{"compound": "clean (110) facet of W", "system": "tetrakis(dimethylamido)hafnium adsorbed on a full inhibitor layer of 1-hexyne (bound by BuCCH → C6H9* + ½ H2; 5.4 per nm²), 1.48 nm² supercell", "method": "r2SCAN+rVV10", "remark": "not checked against measurements", "molecular adsorption energy, E(surface + molecule) − E(surface) − E(molecule) [eV]": -0.66}